r²SCAN predicts that an In atom (with a share of the trapped electrons; neighbours O at 2.15, 2.16, 2.17 and 2.39 Å; nearest metal In at 2.96 Å; 2.18 Å from the defect) at an O vacancy holding one H (charge -1; as H on metal; the missing O was bonded to 3 In; nearest metals In at 1.8 Å, In at 2.2 Å, In at 2.2 Å, In at 2.9 Å and In at 3.6 Å) in amorphous In-Ga-Zn oxide (In:Ga:Zn = 10:1:1) (remark: not checked against measurements; a learned potential made the glass; it may ionize in a larger cell; metals trap two of the electrons, and in HSE06 such forms are almost never as stable as charge +1; without the cell's charged background, about 0.2 eV higher per unit of positive charge; with the core hole its sign may differ) has an In 1s XPS binding energy shift (initial-state approximation) referenced to the mean of all In sites in the defect-free film of 0.29 eV and an initial-state contribution to the In 1s binding energy shift, referenced to the same atom with no defect present of 0.03 eV.